amorphous gallium-zinc oxide (5:1 Ga:Zn), Ga atom (bonded to 4 O; 3.67 Å from the defect) at interstitial H (charge -1; as a hydroxyl; nearest metals Ga at 2.4 Å, Ga at 2.5 Å, Ga at 2.5 Å, Ga at 2.7 Å and Ga at 2.9 Å) by r²SCAN (remark: such values missed their lab check; a learned potential made the glass; metals trap two of the electrons; includes a lasting rearrangement of the glass) -> NQCC C_Q for Ga-71 12.6 MHz, ηQ 0.74
melt-quenched amorphous InGaZnO₄ (quench rate 270 K/ps), Ga atom (bonded to 5 O; 3.75 Å from the defect) at an O vacancy with one H 2.3 Å away (charge -1; as H on metal; the missing O was bonded to 2 In and 2 Zn; the metals nearest to the vacant site are Zn at 1.6 Å, In at 1.8 Å, Zn at 1.9 Å, In at 2.3 Å and Ga at 3.4 Å) by LAK on r2SCAN geometries (remark: such values missed their lab check; a learned potential made the glass; it may ionize in a larger cell; metals trap two of the electrons, and in HSE06 such forms are almost never as stable as charge +1) -> NQCC C_Q for Ga-71 -15.3 MHz
amorphous mixed oxide of indium, gallium and zinc in the atomic proportions 3:2:1, Ga atom (bonded to 4 O; 2.66 Å from the defect) at interstitial H (charge -1; as a hydroxyl; nearest metals Zn at 2.4 Å, Ga at 2.4 Å, Ga at 2.5 Å, Ga at 2.7 Å and In at 2.9 Å) by r²SCAN (remark: such values missed their lab check; a learned potential made the glass; metals trap two of the electrons, and in HSE06 such forms are almost never as stable as charge +1; includes a lasting rearrangement of the glass) -> NQCC C_Q for Ga-71 19.8 MHz, ηQ 0.80
a-Ga₂O₃, Ga atom (bonded to 4 O; 3.62 Å from the defect) at an O vacancy (charge 0; the missing O was bonded to 3 Ga; nearest metals Ga at 1.4 Å, Ga at 1.7 Å, Ga at 2.3 Å, Ga at 3.0 Å and Ga at 3.6 Å) by r²SCAN (remark: such values missed their lab check; a learned potential made the glass) -> NQCC C_Q for Ga-71 -20.8 MHz, ηQ 0.76
amorphous mixed oxide of indium, gallium and zinc in the atomic proportions 1:4:1, Ga atom (with a share of the trapped electrons; neighbours O at 1.90, 1.93 and 1.96 Å; nearest metal Ga at 2.42 Å; 1.24 Å from the defect) at an O vacancy (charge 0; the missing O was bonded to 3 Ga; nearest metals Ga at 1.2 Å, Ga at 1.7 Å, Ga at 3.0 Å, Zn at 3.1 Å and Ga at 3.5 Å) by LAK on r2SCAN geometries (remark: such values missed their lab check; a learned potential made the glass; the sign means little, as η is near 1) -> NQCC C_Q for Ga-71 -15.2 MHz, ηQ 0.97
amorphous gallium-zinc oxide (1:1 Ga:Zn), Ga atom (bonded to 4 O at 1.81 to 1.87 Å) (the 3rd highest in coupling of 3 such), quenched structure 8, no defects by r2SCAN with semicore states (remark: such values missed their lab check; a learned potential made the glass) -> NQCC C_Q for Ga-71 10.3 MHz
amorphous Ga-Zn oxide (Ga:Zn = 1:2), Ga atom (with a share of the trapped electrons; neighbours O at 1.86, 1.87 and 1.92 Å; nearest metal Ga at 2.62 Å; 1.56 Å from the defect) at an O vacancy (charge 0; the missing O was bonded to 3 Ga and 1 Zn; nearest metals Ga at 1.6 Å, Ga at 1.7 Å, Ga at 2.1 Å, Zn at 2.4 Å and Ga at 3.1 Å) by LAK on r2SCAN geometries (remark: such values missed their lab check; a learned potential made the glass) -> NQCC C_Q for Ga-71 -12.4 MHz, ηQ 0.50
amorphous indium-gallium oxide (2:1 In:Ga), Ga atom (bonded to 5 O; 3.50 Å from the defect) at interstitial H (charge +1; as a hydroxyl; nearest metals In at 2.3 Å, In at 2.6 Å, In at 2.7 Å, In at 2.7 Å and Ga at 3.0 Å) by HSE06 on r2SCAN geometries (remark: such values missed their lab check; a learned potential made the glass) -> NQCC C_Q for Ga-71 9.2 MHz